First-principles data

DD-r²SCAN predicts that a Ru_{i} center in 4H-CSi (net spin 0 μB at charge 0 and 1 μB at charge -1) (remark: one charge is never the lowest (negative U); such values missed their lab check) has a relaxation energy (charge 0, from the geometry of charge -1) of 0.54 eV, a Huang Rhys factor (charge 0, from the geometry of charge -1) of 17, an effective phonon energy (charge 0, along the 0/-1 configuration coordinate) of 28 meV, a relaxation energy (charge -1, from the geometry of charge 0) of 0.81 eV, a Huang Rhys factor (charge -1, from the geometry of charge 0) of 21 and an effective phonon energy (charge -1, along the 0/-1 configuration coordinate) of 36 meV.